* GaInAu<sub>2</sub>Te<sub>4</sub> (I-4, tetragonal): strained cells' levels (r2SCAN, without spin-orbit coupling) hole deformation potential 2.4 eV
* manganese(II) fluoride (MnF<sub>2</sub>) (Pbcn, orthorhombic): hybrid DFT (HSE06) E<sub>form</sub> -2.9 eV per atom [measured: MnF2 (P42/mnm): formation enthalpy = -803 kJ/mol (298 K)]
* Sc<sub>7</sub>O<sub>6</sub>N (R-3, rhombohedral): DFT (r2SCAN) volume 11 Å³ per atom
* InNiSc<sub>2</sub> (Fm-3m, cubic): DFT-PBEsol density 5.87 g/cm^3, formation energy ΔE<sub>cp</sub> relative to the most competing phases 147 meV atom⁻¹, total density of states (TDOS) at E<sub>F</sub> 0.76 per eV per atom
* Hf2BiN (P63/mmc): DFT (r2SCAN) volume 18 Å³ per atom
* SrLiAsO<sub>4</sub> (P31c, trigonal): DFT (r2SCAN) largest e<sub>33</sub> over all crystal orientations 0.19 C m⁻², highest longitudinal piezoelectric charge constant 2.6 pC/N, g<sub>33</sub>,max 38.7 mV m/N, largest shear component of the piezoelectric tensor d<sub>ij</sub> 5.2 pC/N, hydrostatic piezoelectric coefficient d<sub>h</sub> 0.3 pC/N, maximum electromechanical coupling coefficient k_t² 0.5 %
* MgAlB4 (P6/mmm), (0001) surface: DFT (r2SCAN) surface formation energy 1.9 J m⁻²
* Ni<sub>3</sub>O<sub>4</sub> (Cmmm, orthorhombic), temperature: 300: Boltzmann equation in r2SCAN+U r2SCAN+U average phonon linewidth-to-frequency ratio at room temperature 1.1 %, coherence fraction κ<sub>C</sub>/κ<sub>L</sub> at room temperature (r2SCAN+U, BTE) 1.06 %
* ZnW<sub>2</sub>Nb<sub>4</sub>Ti (P4mm, tetragonal), spin-orbit: if heavy: Eliashberg theory (on r2SCAN's linear response, with PBEsol's spin-orbit correction) r2SCAN superconducting coherence length in the clean limit, including any spin-orbit correction 72 nm, relative width of the superconducting gap distribution on the Fermi surface in r2SCAN, with any spin-orbit coupling correction 51 %, product λ⟨ω²⟩ of EPC constant and mean square phonon frequency in r2SCAN, with any SOC correction 241 meV²
* Mg<sub>20</sub>Ag<sub>3</sub>Lu<sub>6</sub>Li<sub>3</sub>S<sub>32</sub> (R32, rhombohedral), temperature: 300: DFT (r2SCAN) c-axis phonon thermal conductivity κ<sub>ph</sub> at room temperature (Boltzmann transport equation, r²SCAN meta-GGA) 1.52 W m⁻¹ K⁻¹
* Ga<sub>5</sub>LuNd<sub>2</sub>O<sub>12</sub> (I-42d, tetragonal): hybrid DFT (HSE06) (remark: 4f levels left out) calculated electronic band gap 5.0 eV
* Ga<sub>2</sub>Rh<sub>3</sub>Y (Imma, orthorhombic): DFT (r2SCAN) r2SCAN square-wire resistivity ρ (w = 8 nm, T = 300 K) 12.1 uOhm cm
* Cr<sub>2</sub>AlGa<sub>2</sub>La<sub>3</sub>O<sub>12</sub> (I4<sub>1</sub>/acd, tetragonal): DFT (r2SCAN) compression modulus 164 GPa
* GaLa<sub>3</sub>O<sub>6</sub> (Cmc2<sub>1</sub>, orthorhombic), (201) face: DFT (r2SCAN) surface formation energy 1.1 J m⁻²
* AlZrV2O6 (R3): DFT (r2SCAN) compression modulus 208 GPa
* AuYLaLiO<sub>6</sub> (P2<sub>1</sub>, monoclinic), element: Au: r2SCAN, harmonic RMS displacement of Au along one axis at 298 K (r2SCAN) 0.059 Å